DFT results

[r2SCAN] CaYRh2Zn in Imm2: elastic shear modulus = 34.9 GPa, Young modulus = 93.5 GPa, Poisson's ratio = 0.34, ρ = 6.71 g cm⁻³, modulus of hydrostatic compression = 95.6 GPa, universal elastic anisotropy (AU) = 0.58
[r2SCAN] NiAu2Zn in P4/mmm: elastic shear modulus = 46.8 GPa, Young modulus = 128 GPa, Poisson's ratio = 0.37, ρ = 14.7 g cm⁻³, modulus of hydrostatic compression = 162 GPa, universal elastic anisotropy (AU) = 1.1
[r2SCAN] YGa4 in Imma: elastic shear modulus = 34.8 GPa, Young modulus = 90.5 GPa, Poisson's ratio = 0.30, ρ = 6.53 g cm⁻³, modulus of hydrostatic compression = 75.1 GPa, universal elastic anisotropy (AU) = 0.54
[r2SCAN] Ba3In2WO9 in Immm: elastic shear modulus = 77.0 GPa, Young modulus = 196 GPa, Poisson's ratio = 0.27, ρ = 7.42 g cm⁻³, modulus of hydrostatic compression = 142 GPa, universal elastic anisotropy (AU) = 0.00